Calculated properties

[DFT (PBE)] Ag2InSn (Cmmm), +2% biaxial strain in the (010) plane: mean carrier speed at the Fermi energy = 10.34 10⁵ m/s, total energy per atom referenced to zero strain = 2.764 meV per atom, avg. in-plane stress (+ = tension) = 1.395 GPa
[DFT (PBE)] matlockite (PbFCl) (P4/nmm): average electron effective mass = 0.43 m0
[DFT (PBE)] Co6Ge4C (P63/mmc): V/N = 12.5 Å^3/atom
[PET-MAD-S 1.6 (machine-learned potential)] hexagonal Ti5Ga4 (#193), -2.4% biaxial strain in the (0001) plane: total energy per atom referenced to zero strain = 16.40 meV per atom, avg. in-plane stress (+ = tension) = -7.110 GPa